| crystal | symmetry | case | measured | method | result |
|---|---|---|---|---|---|
| Be4TeO7 | F-43m | - | density 4.2 g/cm³ (cubic, powder, measured density) | r2SCAN | D_calc 4.20 g/cm^3; E_coh per atom 5.47 eV per atom |
| Pd2Ru9Li | P-6m2 | - | - | r2SCAN | net spin moment 0.0 Bohr magnetons per atom |
| Bi4Ti3O12 | I-43d | temperature: 300 | - | HSE06 | κL along the highest-κL direction (HSE06, 300 K) 1.56 W m⁻¹ K⁻¹; isotropic average of κl at 300 K in the absence of isotopic disorder (HSE06 Boltzmann transport calculation) 1.57 W m⁻¹ K⁻¹; HSE06-BTE ratio of four-phonon to total scattering for heat-conducting modes at T = 300 K 12.8 %; phonon mean free path at 50% cumulative lattice thermal conductivity at 300 K (BTE, HSE06) 19.1 nm; BTE-calculated a-axis lattice thermal conductivity κL at T = 300 K at the HSE06 level 1.56 W m⁻¹ K⁻¹; BTE-calculated LTC along the b axis at 300 K using HSE06 1.56 W m⁻¹ K⁻¹ |
| W2ScC3 | P-6m2 | - | - | anisotropic Eliashberg theory in r2SCAN | Tc (anisotropic Eliashberg, r2SCAN) 9.5 K |
| ZrHfMgN3 | C2/m | - | - | r2SCAN, from the optical spectrum | intraband plasma energy ħω_p 4.96 eV |
| Cs7Li4TlTa4O16 | Pm | - | - | r2SCANh | net spin moment 0.0 Bohr magnetons per atom |
| PtCdCu2O4 | Cmmm | - | - | r2SCAN+U | highest magnetic moment on any atom 0.60 μ_B; magnetization 0.00 T; E(lowest non-FM order) − E(FM) -25 meV per magnetic atom |
| Sn3RhCo3Ge3Te6 | R-3 | temperature: 300 | - | derived from AMSET without the carriers' screening of phonons (r2SCAN's bands fitted to HSE06's, with spin-orbit coupling), and from the phonons' Boltzmann equation (r2SCAN) | maximum n-type thermoelectric figure of merit at 300 K using the computed κL 0.34 |
| AgGe2AsP2 | Cmc21 | - | - | HSE06+D3 | net spin moment 0.0 Bohr magnetons per atom |
| LaLi3At6 | C2/m | wavelength: 193 | - | HSE06 with independent particles, at long wavelengths | long-wavelength refractive index (HSE06-IPA) 2.18; long-wavelength birefringence in the independent-particle approximation with HSE06 bands 0.021 |
| RhGeTe | Pbca | - | - | r2SCAN's bands fitted to HSE06's (with spin-orbit coupling) | energy gap Eg of the band structure used, at the HSE06+SOC level 0.64 eV |
| InMg | I41/a | without spin polarization | - | r2SCAN | D_calc 4.82 g/cm^3; E_coh per atom 2.15 eV per atom; total DOS at the Fermi energy 0.327 per eV per atom |
| Ac8Y7TmO24 | P1 | - | - | r2SCAN | D_calc 7.68 g/cm^3; formation energy with respect to competing phases 56 meV/atom |
| Bi3LuSr3 | R3c | - | - | r2SCAN+rVV10 | maximum directional lattice thermal conductivity at 300 K from the Boltzmann transport equation with r2SCAN 1.25 W m⁻¹ K⁻¹ |
| AcOF | F-43m | temperature: 300 | - | HSE06 | lattice part of the thermal conductivity parallel to c at 300 K (Boltzmann transport theory, HSE06 hybrid DFT) 9.97 W m⁻¹ K⁻¹ |
| NO3SBF4 | P1 | - | - | rev-vdW-DF2 | D_calc 1.98 g/cm^3; formation energy with respect to competing phases 90 meV/atom |
| InMn2O5 | Pbam | - | - | r2SCAN+U | formation energy from the elements -1.9 eV per atom |
| TiPt2O6 | Pnn2 | - | - | r2SCAN | maximum directional lattice thermal conductivity at 300 K from the Boltzmann transport equation with r2SCAN 32.70 W m⁻¹ K⁻¹ |
| Bi4Ru3IrO14 | R-3m | - | - | r2SCAN | average volume per atom 13 Å^3/atom |
| Sc2Si2O7 | P43212 | - | - | HSE06 | calculated band gap Eg 6.6 eV |
| In3Mg2LiNa2 | P-4m2 | (101) surface plane | - | r2SCAN | surface energy σ 0.5 J/m² |
| MnNd2BaO5 | I4/mcm | temperature: 300 | - | HSE06 | HSE06-BTE ratio of four-phonon to total scattering for heat-conducting modes at T = 300 K 16.2 %; phonon mean free path at 50% cumulative lattice thermal conductivity at 300 K (BTE, HSE06) 6.8 nm |
| Fe4TlLiO8 | F-43m | - | - | r2SCAN+U | modulus of elasticity in shear 56 GPa; Young's modulus (Y) 149 GPa |
| AcCdPO | P4/nmm | - | - | r2SCAN | formation energy from the elements -2.0 eV per atom |